{"formula": "SnO2:Pb (P42/mnm, 6.25% of the Sn sublattice, [Pb] = 1.7×10²¹ cm⁻³)", "case": "periodic array of neutral dopants, at the undoped r2SCAN lattice, no spin-orbit coupling", "xc": "LAK on r²SCAN geometries", "remark": "not checked against measurements", "number of free carriers per dopant in the host's bands": 0.00}
{"formula": "4H-SiC (space group P6₃mc) in which In replaces 2.08% of the C atoms (1.0×10²¹ cm⁻³)", "case": "periodic array of neutral dopants, site beside 4 Si (hexagonal), at the undoped r2SCAN lattice, site symmetry 3m, no spin-orbit coupling", "xc": "TASK on r²SCAN geometries", "remark": "not checked against measurements; another form is close in energy, and other methods may prefer it; one dopant per cell can't show mixed charge states", "number of free carriers per dopant in the host's bands": 0.00}
{"formula": "In2O3 (Ia-3) with Y on 3.12% of the In sites (9.5×10²⁰ cm⁻³)", "case": "periodic array of neutral dopants, site beside 6 O, at the undoped r2SCAN lattice, site symmetry 2, no spin-orbit coupling", "xc": "TASK on r²SCAN geometries", "remark": "not checked against measurements; another form is close in energy, and other methods may prefer it", "number of free carriers per dopant in the host's bands": 0.00}
{"formula": "Si (Fd-3m) doped with 0.463 at.% substitutional Ge (2.3×10²⁰ cm⁻³)", "case": "periodic array of neutral dopants, at the undoped r2SCAN lattice, no spin-orbit coupling", "xc": "r2SCAN meta-GGA", "remark": "not checked against measurements; the relaxation didn't fully converge", "number of free carriers per dopant in the host's bands": 0.00}